{"compound": "a shorted capacitor of tetragonal (P4mm) PbZr0.5Ti0.5O3 (001) between Co-ended CoAl(001) electrodes", "system": "17 cation planes thick, ending in PbO, ordered alloy, CsCl-type CoAl strained to fit the film, abrupt single-domain model, planes counted from the interface that the polarization points away from", "method": "r2SCAN+rVV10", "remark": "not checked against measurements", "plane-resolved DOS at E = E_F in cation plane no. 13 [per eV per cation]": 0.00063, "plane-resolved DOS at E = E_F in cation plane no. 14 [per eV per cation]": 0.0025, "plane-resolved DOS at E = E_F in cation plane no. 15 [per eV per cation]": 0.029, "plane-resolved DOS at E = E_F in cation plane no. 16 [per eV per cation]": 0.058, "plane-resolved DOS at E = E_F in cation plane no. 17 [per eV per cation]": 0.54}
{"compound": "Cr(001)/P4mm-PbZr0.5Ti0.5O3(001)/Cr(001) junction in short circuit", "system": "16 cation planes thick, ending in (Zr,Ti)O2 below and PbO above, ordered alloy, bcc Cr strained to fit the film, abrupt single-domain model, polarized away from the top interface, planes counted from the interface that the polarization points away from", "method": "r2SCAN+rVV10", "remark": "not checked against measurements", "plane-resolved DOS at E = E_F in cation plane no. 13 [per eV per cation]": 0.0073, "plane-resolved DOS at E = E_F in cation plane no. 14 [per eV per cation]": 0.14, "plane-resolved DOS at E = E_F in cation plane no. 15 [per eV per cation]": 0.075, "plane-resolved DOS at E = E_F in cation plane no. 16 [per eV per cation]": 0.35}
{"compound": "V(001)/P4mm-PbZr0.5Ti0.5O3(001)/V(001) junction in short circuit", "system": "16 cation planes thick, ending in (Zr,Ti)O2 below and PbO above, ordered alloy, bcc V strained to fit the film, single domain, polarized toward the top interface, planes counted from the interface that the polarization points away from", "method": "r2SCAN+rVV10", "remark": "not checked against measurements; the electrode is strained by up to 5.3%", "plane-resolved DOS at E = E_F in cation plane no. 13 [per eV per cation]": 0.0014, "plane-resolved DOS at E = E_F in cation plane no. 14 [per eV per cation]": 0.013, "plane-resolved DOS at E = E_F in cation plane no. 15 [per eV per cation]": 0.041, "plane-resolved DOS at E = E_F in cation plane no. 16 [per eV per cation]": 0.27}